We ran r2SCAN on Rb3Ca2BiO6 in C2/m, no. 12 and found that its energy separation between the two highest valence bands is 0.00 eV.
When CdInIO6 in P-31c is calculated with r2SCAN, the energy separation between the two highest valence bands is 0.00 eV.
We ran r2SCAN on SnSi(PO4)2 in C2/m, no. 12 and found that its energy separation between the two highest valence bands is 0.58 eV.
We ran r2SCAN on MgCo2S4 in Fd-3m, no. 227 and found that its energy separation between the two highest valence bands is 0.00 eV.
We ran r2SCAN on Cs2PbO3 in Cmcm and found that its energy separation between the two highest valence bands is 0.00 eV.
When TlAgCa2Cl6 in R3, no. 146 is calculated with r2SCAN+rVV10, the energy separation between the two highest valence bands is 0.00 eV.
We ran r2SCAN+rVV10 on C7H2BrF4NO in P-1 and found that its energy separation between the two highest valence bands is 0.00 eV.
When K4CdCl6 in R-3c, no. 167 is calculated with r2SCAN+rVV10, the energy separation between the two highest valence bands is 0.00 eV.
When CsTlSiSe3 in P-1, no. 2 is calculated with r2SCAN+rVV10, the energy separation between the two highest valence bands is 0.19 eV.
When Rb3BP2 in C2/c, no. 15 is calculated with r2SCAN+rVV10, the energy separation between the two highest valence bands is 0.01 eV.
When KNaThBr6 in P-31c, no. 163 is calculated with r2SCAN+rVV10, the energy separation between the two highest valence bands is 0.00 eV.
We ran r2SCAN on TaNbO2N2 in C2/m, no. 12 and found that its energy separation between the two highest valence bands is 0.06 eV.